First-principles data

Task: estimate the PBEsol+DMFT result for Fe$_{5}$Zn$_{2}$Si [Cmmm] (remark: not the ground state).
Answer: highest long-lived on-site d-electron moment in the paramagnetic (PM) phase 1.450 μB, highest instantaneous on-site magnetic moment of the d electrons 2.135 μB and m*/m$_{band}$ 3.437

Task: estimate the PBEsol+DMFT result for Hf$_{5}$Co [Cmmm].
Answer: highest long-lived on-site d-electron moment in the paramagnetic (PM) phase 0.230 μB, highest instantaneous on-site magnetic moment of the d electrons 1.482 μB and m*/m$_{band}$ 1.057

Q: What does PBEsol+DMFT give for Rh$_{5}$Co [Cmmm]?
A: The highest long-lived on-site d-electron moment in the paramagnetic (PM) phase is 0.817 μB, the highest instantaneous on-site magnetic moment of the d electrons is 1.704 μB and the m*/m$_{band}$ is 1.498.

Task: estimate the PBEsol+DMFT result for CaVO$_{2}$ [C2/m].
Answer: highest long-lived on-site d-electron moment in the paramagnetic (PM) phase 2.883 μB and highest instantaneous on-site magnetic moment of the d electrons 2.971 μB

Task: estimate the PBEsol+DMFT result for Mo$_{4}$ZrS$_{10}$ [P$\bar{3}$m1].
Answer: highest long-lived on-site d-electron moment in the paramagnetic (PM) phase 0.084 μB, highest instantaneous on-site magnetic moment of the d electrons 1.794 μB and m*/m$_{band}$ 1.097

Q: What does PBEsol+DMFT give for CoPt2Ni5 [I4/mmm]?
A: The highest long-lived on-site d-electron moment in the paramagnetic (PM) phase is 1.656 μB and the highest instantaneous on-site magnetic moment of the d electrons is 1.900 μB.

Task: estimate the PBEsol+DMFT result for MoS2 [P-6m2] (+1.5% biaxial strain in the (0001) plane).
Answer: highest long-lived on-site d-electron moment in the paramagnetic (PM) phase 0.047 μB and highest instantaneous on-site magnetic moment of the d electrons 1.725 μB

Task: estimate the PBEsol+DMFT result for Fe$_{3}$Pd$_{4}$ [R3].
Answer: highest long-lived on-site d-electron moment in the paramagnetic (PM) phase 2.815 μB and highest instantaneous on-site magnetic moment of the d electrons 2.944 μB